Compound & Space group & Case & measured & Functional & Remark & Calculated minimum vertical band gap [eV] \\
\hline
monoclinic lithium niobate (LiNbO$_3$) & C2/m & - & LiNbO3 (R3c): smallest direct gap 4.3 eV (single crystal, 298 K, direct transition) & DFT (r2SCAN) & - & 4.075 \\
orthorhombic Ba$_2$SrZr$_3$O$_9$ & Pmm2 & - & - & vdW-DF-cx & - & 3.416 \\
ZnSiN2 & P3m1 & - & - & GW (G0W0 from PBE) & - & 1.732 \\
trigonal LuInGa$_2$O$_6$ & P$\bar{3}$m1 & constrained to the ScInGa$_2$O$_6$ lattice & - & hybrid DFT (HSE06) & - & 4.072 \\
monoclinic SnSi$_7$ & Pm & biaxially strained by +1.5% in the (100) plane & - & HSE03 & - & 0.477 \\
RbCuO & I4/mmm & started as I4/m & - & DFT (PBEsol) & - & 1.183 \\
tetragonal Zn$_4$SnSiO$_8$ & I$\bar{4}$ & - & - & DFT (r2SCAN) & - & 2.358 \\
orthorhombic scandium tantalate (ScTaO$_4$) & Cmmm & biaxially strained by -3.6% in the (001) plane & - & GW (G0W0 from PBE) & - & 4.106 \\
tetragonal Sc$_5$InN$_6$ & P4/mmm & - & - & PBE0 & - & 1.791 \\
rhombohedral BiAlO$_3$ & R3c & P = 5 GPa & - & HSE03 & - & 3.782 \\
trigonal ScGe$_2$SbS$_5$ & P3m1 & - & - & DFT (LDA) & - & 0.814 \\
In3GaS4 & I422 & at 0.5 GPa & - & HSE06@PBE & - & 0.677 \\
rhombohedral Sc$_2$InAlN$_4$ & R$\bar{3}$m & [0001] axis strained uniaxially by -2% & - & DFT (PBEsol) & - & 2.134 \\
InGaS2 & I222 & - & - & DFT (PBE) & - & 0.238 \\
2H delafossite silver cobalt oxide & - & - & - & hybrid DFT (HSE06) & doubtful: the step to a band edge, which was taken from another method's bands, may not hold here & 3.087 \\
tetragonal niobium pentafluoride (NbF$_5$) & I4/m & - & - & r2SCAN+D3(BJ) & - & 5.053 \\
monoclinic GaAl$_2$Sb$_2$As & Cm & - & - & PBE0@PBE & - & 1.542 \\
WMoTe$_4$ & - & nanosheet & - & PBE0@PBE & - & 2.207 \\
tetragonal La$_2$ScAlO$_6$ & P4/mmm & P = 1.5 GPa & - & DFT (r2SCAN) & - & 3.411 \\
lead telluride (PbTe) & - & nanosheet & - & BLYP & - & 1.348 \\
GaB2Al3As6 & P31m & - & - & DFT (LDA) & - & 0.530 \\
CdI2-type hafnium disulfide & - & biaxially strained by -0.8% in the (0001) plane & - & TPSS & - & 1.840 \\
orthorhombic gallium dichloride (GaCl$_2$) & Pnna & (001) plane strained biaxially by +3%, remaining dimensions unchanged & - & DFT (PBEsol) & - & 3.665 \\
GeO2 & C2/c & -0.8% biaxial strain in the (001) plane & unstrained GeO2 (rutile, P42/mnm): band gap 4.68 eV & PBE0@PBE & - & 6.069 \\